DFT results

Compound, Space group, Case, Method, Result
Zr2Zn3, "Fdd2, No. 43", "(1 1 0) facet, d_slab = 7.7 Å", PBEsol, vacuum work function 3.41 eV
Li5CuO4, "P-1, No. 2", -, HSE06, formation energy per atom -1.55 eV atom⁻¹